Simulation summary

| crystal | space group | system | functional | remark | result |
|---|---|---|---|---|---|
| AlAsNSb | R3m, #160 | in the InAlNSb lattice | r2SCAN meta-GGA | doubtful | mean Fermi velocity 5.846 10⁵ m/s |
| In₃La | Pm3̄m, #221 | - | DFT (PBEsol) | doubtful | mean Fermi velocity 6.820 10⁵ m/s |
| Ag3Sb | P-3m1 | - | DFT (PBEsol) | doubtful | mean Fermi velocity 11.23 10⁵ m/s |
| Cu₂MoTi | P6̄m2, #187 | in the TiTaCu₂ lattice | WC | doubtful | mean Fermi velocity 2.490 10⁵ m/s |
| AgTi | P4/nmm, #129 | in the TiCd lattice | DFT (PBE) | doubtful | mean Fermi velocity 2.423 10⁵ m/s |
| NaPd | Fd3̄m, #227 | - | DFT-LDA | - | mean Fermi velocity 4.750 10⁵ m/s |
| rock-salt LaSb | Fm-3m | -3% biaxial strain in the (001) plane | PBE+D3 | - | mean Fermi velocity 4.942 10⁵ m/s; Drude plasma energy (mean over directions) 1.804 eV; Drude plasma energy (in the basal plane) 1.835 eV; Drude plasma energy (along c) 1.740 eV; resistivity times mean free path, ρλ (mean over directions) 81.38 10⁻¹⁶ Ω m²; resistivity times mean free path, ρλ (in the basal plane) 79.25 10⁻¹⁶ Ω m² |
| NbC | P63/mmc | - | WC | doubtful | mean Fermi velocity 4.271 10⁵ m/s |
| AgAl | P3̄m1, #164 | - | PBE+SOC | - | mean Fermi velocity 8.603 10⁵ m/s |
| hexagonal close-packed La | - | - | WC | doubtful | mean Fermi velocity 3.239 10⁵ m/s |
| In₃Rh | Pm3̄m, #221 | - | WC | - | mean Fermi velocity 4.933 10⁵ m/s |
| AgLi | Pm3̄m, #221 | in the MgAg lattice | PBE+D3(BJ) | doubtful | mean Fermi velocity 9.029 10⁵ m/s |